We ran GGA-PBEsol on IrNi5(010) [Cm, #8] (5.1 Å thin film) and found that its γ_surf is 2.82 J m-2.
When the (0001) surface of CoAl3 [P63/mmc] (3.7 Å film) is calculated with GGA-PBEsol, the γ_surf is 1.85 J m-2.
We ran WC on Zr2RuPd(110) [P4/mmm, #123] (4.6 Å thin film) (remark: doubtful: it includes the strain energy of another functional's geometry) and found that its γ_surf is 1.61 J m-2.
We ran GAM on barium zincate(100) [Pna21, #33] (15.8 Å thin film) (remark: doubtful: it includes the strain energy of another functional's geometry) and found that its γ_surf is 0.35 J m-2.
We ran SevenNet-0 (machine-learned potential) on cesium sodium iron chloride double perovskite(110) (10.9 Å thin film) and found that its γ_surf is 0.18 J m-2.
We ran HSE06 hybrid DFT on the (100) surface of Mg3S2Se [Immm] (3.7 Å film) and found that its γ_surf is 0.62 J m-2.
When LaHS2(110) [P21/m, #11] (10.1 Å thin film) is calculated with GGA-PBEsol, the γ_surf is 0.78 J m-2.
When La3Ni4Ga2(010) [C2/m, #12] (4.2 Å thin film) is calculated with PET-OMat-S (machine-learned potential), the γ_surf is 0.99 J m-2.
When the (0001) surface of CdO [P63/m] (7.4 Å film) is calculated with PBEsol+D3(BJ) (remark: doubtful: it includes the strain energy of another functional's geometry), the γ_surf is 0.95 J m-2. When CdO (Fm-3m) is measured, the mean surface energy is 0.5 J/m² (rough surface enthalpy from heat of dissolution of powder, heat of solution calorimetry).
When the (100) surface of GaAlAs2 [Imm2] (3.7 Å film) is calculated with PET-OMAD-S (machine-learned potential), the γ_surf is 0.27 J m-2.
When PbSn2S2Se(001) [Cmc21, #36] (8.8 Å thin film) is calculated with HSE06 hybrid DFT (remark: doubtful: it includes the strain energy of another functional's geometry), the γ_surf is 0.10 J m-2.
We ran GGA-PBEsol on ordered InP0.8As0.2(100) [I-4, #82] (18.7 Å thin film) and found that its γ_surf is 0.87 J m-2.
We ran SevenNet-l3i5 (machine-learned potential) on Ir2CoAl4(0001) [R-3m, #166] (6.6 Å thin film) and found that its γ_surf is 1.25 J m-2.
When nickel diantimonide(001) [Pa-3, #205] (9.3 Å thin film) is calculated with GGA-PBEsol, the γ_surf is 0.65 J m-2.
We ran SG4 on LaNiCu2(001) [P-1, #2] (12.0 Å thin film) (remark: doubtful: it includes the strain energy of another functional's geometry) and found that its γ_surf is 1.38 J m-2.
We ran GGA-PBEsol on Cd5ZnS2Se4(10-10) [P31m, #157] (18.9 Å thin film) and found that its γ_surf is 0.35 J m-2.
We ran GGA-PBEsol on the (101) surface of Ti3RuZn2 [P4/mmm] (8.8 Å film) and found that its γ_surf is 2.37 J m-2.
We ran GGA-PBEsol on ordered Mg0.4Cd0.6S0.2Te0.8(11-20) [R3m, #160] (6.7 Å thin film) and found that its γ_surf is 0.32 J m-2.
We ran PET-MAD-S 1.6 (machine-learned potential) on the (100) surface of Ba4Sr3Ca2 [C2/m] (9.0 Å film) and found that its γ_surf is 0.39 J m-2.
When Pt4Cu(110) [I4/m, #87] (12.9 Å thin film) is calculated with r2SCAN meta-GGA, the γ_surf is 2.28 J m-2.
We ran rev-vdW-DF2 on Sr2Ir(110) [Fm-3m, #225] (7.6 Å thin film) (remark: doubtful: it includes the strain energy of another functional's geometry) and found that its γ_surf is 0.77 J m-2.
When lanthanum dititanate(110) [C2/m, #12] (5.8 Å thin film) is calculated with MACE-MPA-0 (machine-learned potential), the γ_surf is 0.82 J m-2.
When the (010) surface of Ba4PI5 [C2/m] (9.7 Å film) is calculated with HSE06 hybrid DFT, the γ_surf is 0.29 J m-2.
When SrInClBr2(010) [P21/m, #11] (14.1 Å thin film) is calculated with HSE12+SOC (remark: doubtful: it includes the strain energy of another functional's geometry), the γ_surf is 0.16 J m-2.
When Ag2HgGeS2Se2(110) [Fmm2, #42] (14.4 Å thin film) is calculated with optPBE-vdW (remark: doubtful: it includes the strain energy of another functional's geometry), the γ_surf is 0.49 J m-2.
When Li2TeF6(10-11) [P-31m, #162] (9.6 Å thin film) is calculated with HSE06 hybrid DFT (remark: doubtful: it includes the strain energy of another functional's geometry), the γ_surf is 0.11 J m-2.
We ran HSE06 hybrid DFT on the (11-20) surface of In3AlP4 [R-3m] (7.6 Å film) (remark: doubtful: it includes the strain energy of another functional's geometry) and found that its γ_surf is 0.53 J m-2.
We ran PET-OMAD-S (machine-learned potential) on ordered Sr0.5Ca1.5Zn(110) [P4/mmm, #123] (10.5 Å thin film) and found that its γ_surf is 0.47 J m-2.
When Hf2CuGe2(010) [C2/m, #12] (3.8 Å thin film) is calculated with HSE06 hybrid DFT (remark: doubtful: it includes the strain energy of another functional's geometry), the γ_surf is 1.83 J m-2.
We ran r2SCAN meta-GGA on CrIr(101) [P4/mmm, #123] (4.3 Å thin film) (remark: doubtful: the cells may be in different spin or electronic states, so their differences needn't come from the stated change) and found that its γ_surf is 2.39 J m-2.
When BaVAsO6(11-20) [P312, #149] (10.0 Å thin film) is calculated with SCAN (remark: doubtful: it includes the strain energy of another functional's geometry), the γ_surf is 0.44 J m-2.
When Ta3VW4(110) [P4/mmm, #123] (6.7 Å thin film) is calculated with r2SCAN+D3(BJ)-ATM+SOC (remark: doubtful: it includes the strain energy of another functional's geometry), the γ_surf is 3.43 J m-2.